First-principles data

## iron platinum (#166)
PBEsol results
lattice constant a: 2.686 angstrom
cell length c: 12.96 angstrom
density ρ: 15.44 g/cm3
mean NN distance: 2.659 angstrom
shortest interatomic distance d<sub>min</sub>: 2.659 angstrom
measured: FePt (tetraferroplatinum, tetragonal, P4/mmm): density 15.16 g/cm³

## ordered In<sub>0.5</sub>Ga<sub>0.5</sub>Sb (#8)
PET-OMat-S (machine-learned potential) results
volume per atom: 26 Å³/atom